DFT results

formula, space group, system, method, remark, result
dipolar dissociation (DD) channel e⁻ + MoCl4(OH) → [OH]⁻ + [MoCl4]⁺ + e⁻ (gas phase), -, -, B2GP-PLYP-D3(BJ)//ωB97X-D3(BJ), not checked against measurements, thermochemical threshold energy at 0 K 9.49 eV
the reaction Zn(C2H5)F* → Zn(C2H5)* + F* on Rh(111), -, -, harmonic transition-state theory on r2SCAN+rVV10//rev-vdW-DF2, the same calculation in rev-vdW-DF2 missed its lab check on barriers; the slab's lower magnetic state isn't used, "log10 of the forward rate constant in s⁻¹ (200 °C) 10.0; log10 of the forward rate constant in s⁻¹ (300 °C) 10.6; log10 of the forward rate constant in s⁻¹ (400 °C) 10.9; log10 of the backward rate constant in s⁻¹ (300 °C, per site at unit coverages) 12.0; log10 of the reaction probability per collision from the gas (300 °C) 0.0"
Σ5 (310)[001] symmetric tilt CSL boundary in L1₂ Al3Sc with Al substituted by Ti, -, "solute replacing Al at 0.9 Å from the GB plane, coverage of 1 atom per 1.06 nm²", r²SCAN, not checked against measurements, segregation energy from a substitutional site in bulk Al3Sc (negative if bound) -1.29 eV
cyclo[CCHCHCHCH]* on Co/Si-terminated CoSi2(110), -, -, rev-vdW-DF2, -, net Bader charge on the adsorbate -1.21 e; work function change on adsorption (one adsorbate per 1.21 nm²) -0.39 eV; highest harmonic wavenumber of the adsorbate 3132 cm-1
a shorted capacitor of polar (Pca21) Hf0.5Zr0.5O2 (001) between SrO-ended SrVO3(001) electrodes, -, "8 cation planes thick, ordered alloy, cubic perovskite SrVO3 strained to fit the film, abrupt single-domain model, polarization counted from cubic fluorite", RPBE on r2SCAN+rVV10 geometries, the same calculation in HSE06 missed its lab check; the electrode is strained by up to 6.8%; sensitive to spin, electron barrier (interface that the polarization points away from) 1.51 eV; electron barrier (interface that the polarization points toward) 1.87 eV; hole barrier (interface that the polarization points away from) 2.65 eV; hole barrier (interface that the polarization points toward) 2.29 eV
"Ce-substituted Pca2₁ Hf0.5Zr0.5O2, 6.25% of cation sites", -, "Hf15Zr15Ce2O64 SQS supercell, one configuration, matched to the polar phase's (001) plane at +2% biaxial strain, own lowest-energy orientation", r2SCAN+rVV10, -, mean Bader charge of Ce 2.42 e; mean Bader charge of Hf 2.73 e; mean Bader charge of Zr 2.69 e; mean Bader charge of O -1.35 e
bare Mo(110), -, "intact adsorbed SiMe2(NMe2)2, coverage 0.89 per nm²", r2SCAN on r2SCAN+rVV10 geometries, "at best metastable, as a reacted form is lower", work function with the adsorbate 2.88 eV
α-cristobalite SiO2(101) with 4.9 single silanols per nm², -, "C atom (in C6H18N3Si; bonded to 3 H and N; one of 6 alike) of the adsorbed product of the step O-H* + SiH(NMe2)3 → O-Si(NMe2)3* + H2, coverage 0.61 per nm²", PBEsol ΔSCF on r2SCAN+rVV10 geometries, not checked against measurements; the product may have lower forms, core-level C 1s binding-energy shift (relative to C bonded to 3 H and N in gaseous SiH(NMe2)3) 0.04 eV
wurtzite GaN, P63mc, "Ge on Ga's site next to a vacancy of Ga, charge +1, spin 3/2, about C1 symmetry, nucleus: Ge with 4 N at 1.81 to 1.90 Å, part of the defect, 5.13 Å from the atom with the most spin", PBEsol on HSE06 geometries, the ground state is unsure; the isotropic part lacks core polarization, isotropic ⁷³Ge hyperfine coupling a 1.69 MHz; axial ⁷³Ge hyperfine coupling b (A∥ = a + 2b) -0.03 MHz
zinc-blende AlP, F-43m, "interstitial Si, charge +2", GGA-PBEsol, its small supercell probably lowers the symmetry, on-site force constant of Si (softest direction) 5.7 eV/Å²; on-site force constant of Si (intermediate direction) 5.9 eV/Å²; on-site force constant of Si (stiffest direction) 5.9 eV/Å²
"fluorinated β-Ga2O3(010), with 2.9 terminal F and 8.7 bridging F per nm²", -, "etch step *GaF3 + HF(g) → *GaF3-F + H (on 1 O) (HF splitting its H-F bond), periodic slab with a lateral area of 1.37 nm²", transition-state theory on RPBE//r2SCAN+rVV10, "not checked against measurements; the surface is metastable, as it has a lower form", "log10 of the rate of crossing the barrier in s⁻¹ (from the gas at 1 Torr, per free site, 600 °C) 0.2; log10 of the rate constant of crossing the barrier in s⁻¹ (from the adsorbed state, 25 °C) -4.7; log10 of the rate constant of crossing the barrier in s⁻¹ (from the adsorbed state, 250 °C) 3.0; log10 of the rate constant of crossing the barrier in s⁻¹ (from the adsorbed state, 600 °C) 7.1"
gaseous GeH3(OSiMe3), -, name: (trimethylsiloxy)germane, binary-encounter-Bethe (BEB) theory on Hartree-Fock orbitals with an ωB97M-V threshold, not checked against measurements, "electron-impact ionization rate coefficient (Maxwellian electrons, kT = 2 eV) 2.6e-16 m³/s; electron-impact ionization rate coefficient (Maxwellian electrons, kT = 3 eV) 2.6e-15 m³/s; electron-impact ionization rate coefficient (Maxwellian electrons, kT = 5 eV) 1.9e-14 m³/s; electron-impact ionization rate coefficient (Maxwellian electrons, kT = 10 eV) 1.1e-13 m³/s"
MnCl2(10-14), -, "reaction Mn* + Cl* + Hacac(g) → Mn(acac)* + HCl(g) at a top Mn atom (originally bonded to 5 Cl), 1.58 nm² cell", HSE06-D3(BJ)//r2SCAN+rVV10, not checked against measurements, reaction energy of the ligand's uptake 0.25 eV
bare C54-TiSi2(001), -, "MoO2Cl2 adsorbed on a full inhibitor layer of butanal (bound by butanal → C4H7O* + H*; 3.8 per nm²), less one molecule per cell,, 1.57 nm² cell", transition-state theory on optB88-vdW//r2SCAN+rVV10, not checked against measurements; the slab has a lower form; with estimated vibrations, Arrhenius activation energy of molecular desorption (400 °C) 3.06 eV; log10 of the rate constant of molecular desorption in s⁻¹ (250 °C) -11.6; log10 of the rate constant of molecular desorption in s⁻¹ (400 °C) -5.0; log10 of the rate constant of molecular desorption in s⁻¹ (550 °C) -0.9
a-Si3N4 with an areal density of 4.3 per nm² for NH2 and 4.3 per nm² for NH, -, "reaction [C4H11N]* + HfCl4 → [C4H11N]·HfCl4 at a full inhibitor layer of butylamine (bound by BuNH2 → C4H11N*; 1.7 per nm²), less one molecule per cell,, 1.16 nm² slab cell, gas phase at 10 Pa", transition-state theory on ωB97M-V//r2SCAN+rVV10, not checked against measurements; its edge-sharing tetrahedra may be unusually reactive; one patch of a glass that a learned potential made; the reference layer relaxed to a lower form; the slab has a lower form; with estimated vibrations, "log10 of the net rate per site in s⁻¹, ignoring competing reactions (150 °C) -22.1; log10 of the net rate per site in s⁻¹, ignoring competing reactions (250 °C) -13.9; log10 of the net rate per site in s⁻¹, ignoring competing reactions (350 °C) -8.3"
monoclinic ZrO2, P21/c, "Al on Zr's site, charge +1, spin 1, about C1 symmetry, nucleus: O with 3 Zr at 2.05 to 2.17 Å, 4.71 Å from the atom with the most spin", HSE, "a lower, rearranged state exists", isotropic ¹⁷O hyperfine coupling a -5.00 MHz; axial ¹⁷O hyperfine coupling b (A∥ = a + 2b) -5.62 MHz; quadrupole coupling eQVzz/h of ¹⁷O -0.63 MHz; field-gradient asymmetry η 0.89; net spin on the atom (in its Voronoi cell) 0.065 electrons; net s spin on the atom (in its PAW sphere) 0.002 electrons
"SiBCN (amorphous, 8 at% H, model formula Si28B24N54C8H10)", -, "reaction Si-C + NH3 → Si-NH2 + H-C of one molecule with one Si-C bond, site selected as typical, Si–C distance 1.82 Å, first shell of 3 N and 1 C for the attacked Si, 2 B and 2 Si for the leaving C, Si–C–neighbor angles 104°, 111°, 119°", r2SCAN+rVV10, "barely checked against measurements; the glass is a bond-switching model; other bonds change too; this glass's gap and easiest reactions may be those of defects; probably about 0.2 eV too low, to judge by coupled cluster on molecules", transition-state energy (relative to the free gas and the empty glass) 8.97 eV; activation barrier (from the molecule's lowest state beside the bond) 0.65 eV
near-interfacial oxygen vacancy in the Al2SiO5/GaN(0001) system, -, "5.0 Å into the amorphous Al2SiO5 from interface 1, the Ga face, (0001), of GaN against Al2SiO5, total charge +1, reaction: H in the O vacancy → the vacancy + H on a nearby anion", HISS, one path at one site in one model; the products have a lower arrangement; not checked against measurements, reverse barrier 0.59 eV; reaction energy (final less initial state) 2.06 eV
entrance-channel complex of the gas-phase MoOF4 + HOSiH2OSiH2OH → MoO(OSiH2OSiH2OH)F3 + HF reaction, -, singlet; path: proton relay through the neighboring OH; second reactant: a molecular model of a pair of neighbouring silanols; surface modeled: silica, ωB97M-V//ωB97X-D3(BJ), not checked against measurements, enthalpy at 298 K relative to the separated reactants -78.9 kJ/mol
an O vacancy near the interface of amorphous HfO2 on amorphous InGa3Zn2O8, -, "5.5 Å into the amorphous HfO2 from interface 2, total charge +1, reaction: H in the O vacancy → the vacancy + H on a nearby anion", r2SCAN + transition-state theory with a kT/h prefactor, one path at one site in one model; not checked against measurements, log10 of the zero-point-corrected forward rate per second (at 125 °C) -14.9; log10 of the zero-point-corrected forward rate per second (at 400 °C) -3.3
a regular Al-O bond near the interface of amorphous Al2O3 on amorphous In3GaZn2O8, -, "0.0 Å into the amorphous Al2O3 from interface 1, total charge 0, reaction: among the atoms of Al-O + H2, a step that breaks In-O, In-O, Zn-O, O-Al, O-Al, Al-O and H-H and forms Ga-H, Ga-O, In-H, Zn-O, Zn-O, O-Al, O-H and Al-O", RPBE, one path at one site in one model; a more direct path may be much lower; may include a change elsewhere in the stack; not checked against measurements, energy of the transition state relative to the neutral site alone and H2 in the gas 3.53 eV
SiO2/Si(111), -, O atom (bonded to 2 Si at 1.59 to 1.60 Å with an angle of 164°; 6.0 Å into the amorphous SiO2 from the interface) in a stack, PBEsol ΔSCF on HSE06 geometries, atoms' shifts narrowly missed their lab check; one small model of the interface, core-level O 1s binding-energy shift (relative to the mean line inside the amorphous SiO2) 0.03 eV; initial-state part of the O 1s shift (relative to the mean line inside the amorphous SiO2) 0.02 eV; final-state (screening) part of the O 1s shift (relative to the mean line inside the amorphous SiO2) 0.01 eV
a-InGaZnO4 (cooling rate 270 K/ps), -, "Zn atom (bonded to 4 O; 3.61 Å from the defect) at interstitial H (charge +1; as a hydroxyl; nearest metals Zn at 2.4 Å, Zn at 2.5 Å, Ga at 2.6 Å, In at 2.8 Å and Zn at 2.8 Å)", r²SCAN, "not checked against measurements; a learned potential made the glass; includes a lasting rearrangement of the glass; without the cell's charged background, about 0.2 eV higher per unit of positive charge; with the core hole its sign may differ", initial-state Zn 1s binding-energy shift (relative to its element's mean in the defect-free film) -0.01 eV; initial-state Zn 1s binding-energy shift (relative to the same atom without the defect) 0.01 eV
isolated slab with 2 metal-atom layers built from bulk non-polar Pbcn HfO2 in the (100) orientation, -, "Miller indices referred to a 4.9 × 5.7 × 5.2 Å cell, clean surface", HSE06 on r2SCAN+rVV10 geometries, "not checked against measurements; the film left that phase as it relaxed, and what it became depends on the search; the k-mesh can miss a band edge", ionisation energy (mean of both faces) 7.30 eV; electron affinity (mean of both faces) 1.80 eV; calculated band gap (counting any surface states) 5.49 eV